DFT results

1. hexagonal CuS<sub>7</sub>Sm<sub>3</sub>Sn (space group P6<sub>3</sub>, #173): r2SCAN meta-GGA largest coupling of a longitudinal thickness vibration 13.2 %, largest longitudinal piezoelectric strain coefficient 41.1 pC/N, largest longitudinal piezoelectric stress coefficient 1.12 C/m², largest transverse coefficient e31,f of a clamped film 1.08 C/m², largest longitudinal piezoelectric voltage coefficient 226.8 mV m/N, largest harvesting figure e31,f²/ε 7.6 GPa
2. rhombohedral GaInO<sub>4</sub>Zn (space group R3m, #160): r2SCAN meta-GGA largest coupling of a longitudinal thickness vibration 1.4 %, largest longitudinal piezoelectric strain coefficient 4.3 pC/N, largest longitudinal piezoelectric stress coefficient 0.66 C/m², largest longitudinal piezoelectric voltage coefficient 37.0 mV m/N, hydrostatic piezoelectric coefficient 0.3 pC/N, largest piezoelectric shear coefficient 6.3 pC/N
3. orthorhombic BiO<sub>7</sub>Sm<sub>3</sub> (space group Amm2, #38): r2SCAN meta-GGA largest coupling of a longitudinal thickness vibration 39.2 %, largest longitudinal piezoelectric strain coefficient 69.9 pC/N, largest longitudinal piezoelectric stress coefficient 5.22 C/m², largest transverse coefficient e31,f of a clamped film 5.03 C/m², largest longitudinal piezoelectric voltage coefficient 88.5 mV m/N, largest harvesting figure e31,f²/ε 38.7 GPa
4. cubic BH<sub>10</sub>Li<sub>4</sub>N<sub>3</sub> (space group I2<sub>1</sub>3, #199): r2SCAN meta-GGA largest coupling of a longitudinal thickness vibration 0.1 %, largest longitudinal piezoelectric stress coefficient 0.04 C/m², largest transverse coefficient e31,f of a clamped film 0.04 C/m², largest harvesting figure e31,f²/ε 0.0 GPa, hydrostatic piezoelectric coefficient 0.0 pC/N, largest coupling of a shear thickness vibration 0.2 %
5. rhombohedral BrKO<sub>3</sub> (space group R3m, #160): r2SCAN meta-GGA largest coupling of a longitudinal thickness vibration 39.8 %, largest longitudinal piezoelectric strain coefficient 44.7 pC/N, largest longitudinal piezoelectric stress coefficient 0.87 C/m², largest transverse coefficient e31,f of a clamped film 0.28 C/m², largest longitudinal piezoelectric voltage coefficient 535.9 mV m/N, largest harvesting figure e31,f²/ε 0.9 GPa
6. triclinic Ga<sub>2</sub>GePbS<sub>6</sub> (space group P1, #1): r2SCAN+rVV10 largest coupling of a longitudinal thickness vibration 14.9 %, largest longitudinal piezoelectric stress coefficient 0.85 C/m²
7. monoclinic N<sub>3</sub>TiV (space group Cc, #9): r2SCAN meta-GGA largest coupling of a longitudinal thickness vibration 1.3 %, largest longitudinal piezoelectric strain coefficient 3.8 pC/N, largest longitudinal piezoelectric stress coefficient 0.68 C/m², largest transverse coefficient e31,f of a clamped film 0.79 C/m², largest longitudinal piezoelectric voltage coefficient 21.7 mV m/N, largest harvesting figure e31,f²/ε 3.5 GPa
8. orthorhombic H<sub>2</sub>O (space group Cmc2<sub>1</sub>, #36): r2SCAN meta-GGA largest coupling of a longitudinal thickness vibration 12.7 %, largest longitudinal piezoelectric strain coefficient 11.7 pC/N, largest longitudinal piezoelectric stress coefficient 0.29 C/m², largest transverse coefficient e31,f of a clamped film 0.06 C/m², largest longitudinal piezoelectric voltage coefficient 389.8 mV m/N, largest harvesting figure e31,f²/ε 0.1 GPa
9. Er3CuSiS7 (space group P63): r2SCAN+rVV10 largest coupling of a longitudinal thickness vibration 15.4 %, largest longitudinal piezoelectric strain coefficient 31.7 pC/N, largest longitudinal piezoelectric stress coefficient 1.59 C/m², largest transverse coefficient e31,f of a clamped film 1.42 C/m², largest longitudinal piezoelectric voltage coefficient 156.4 mV m/N, largest harvesting figure e31,f²/ε 12.1 GPa
10. Ca2ScSbO6 (space group R3): r2SCAN meta-GGA largest coupling of a longitudinal thickness vibration 23.2 %, largest longitudinal piezoelectric strain coefficient 30.0 pC/N, largest longitudinal piezoelectric stress coefficient 3.87 C/m², largest transverse coefficient e31,f of a clamped film 2.37 C/m², largest longitudinal piezoelectric voltage coefficient 75.3 mV m/N, largest harvesting figure e31,f²/ε 15.4 GPa
11. trigonal ordered Na<sub>0.25</sub>Li<sub>0.75</sub>I (space group P3m1, #156): r2SCAN+rVV10 largest coupling of a longitudinal thickness vibration 4.7 %, largest longitudinal piezoelectric strain coefficient 20.5 pC/N, largest longitudinal piezoelectric stress coefficient 0.23 C/m², largest transverse coefficient e31,f of a clamped film 0.25 C/m², largest longitudinal piezoelectric voltage coefficient 392.0 mV m/N, largest harvesting figure e31,f²/ε 1.3 GPa